DFT results

Within PET-OMAD-S (machine-learned potential), Ga2Al2SbAs3 (Fmm2) is found to have an incompressibility of 61 GPa.

NaYBi (I4/mmm) was studied in SevenNet-0 (machine-learned potential), where its incompressibility equals 20 GPa.

YSc<sub>2</sub>N<sub>3</sub> (Immm, #71) was studied in MACE-MPA-0+D3(BJ) (machine-learned potential), where its incompressibility equals 185 GPa.

Ga<sub>2</sub>AlP<sub>2</sub>As (P3m1, #156) was studied in GGA-PBE, where its incompressibility equals 73 GPa.

SnSi4C5 (R3m) was studied in PET-OMat-S (machine-learned potential), where its incompressibility equals 179 GPa.

ZrHfNiCo$_3$Si$_4$ (P2, #3) was studied in MACE-MPA-0 (machine-learned potential), where its incompressibility equals 181 GPa.

In<sub>2</sub>GaAlAs<sub>3</sub>P (Pmm2, #25) was studied in PET-OMat-S (machine-learned potential), where its incompressibility equals 58 GPa.

Within MACE-MPA-0 (machine-learned potential), TaSi3C4 (P-43m) is found to have an incompressibility of 152 GPa.

Sr<sub>4</sub>TeSe<sub>3</sub> (Pm-3m, #221) was studied in GGA-PBE, where its incompressibility equals 39 GPa.

Within PET-OMat-S (machine-learned potential), Zn<sub>3</sub>TeN<sub>4</sub> (Pmn2<sub>1</sub>, #31) is found to have an incompressibility of 131 GPa.

Al2Ga3BN6 (P3m1) was studied in GGA-PBEsol, where its incompressibility equals 213 GPa.

Within GGA-PBE, MgZnGe<sub>2</sub>O<sub>6</sub> (R3, #146) is found to have an incompressibility of 162 GPa.

W<sub>2</sub>MoCrC<sub>4</sub> (Pmm2, #25) was studied in SevenNet-0 (machine-learned potential), where its incompressibility equals 317 GPa.

PdPt<sub>7</sub>Se<sub>8</sub> (Pm, #6) was studied in PET-OMat-S (machine-learned potential), where its incompressibility equals 113 GPa.

RhIrO<sub>4</sub> (Cmmm, #65) was studied in SevenNet-0 (machine-learned potential), where its incompressibility equals 248 GPa.

Ta<sub>2</sub>Mo<sub>3</sub> (Fmmm, #69) was studied in MACE-MPA-0 (machine-learned potential), where its incompressibility equals 281 GPa.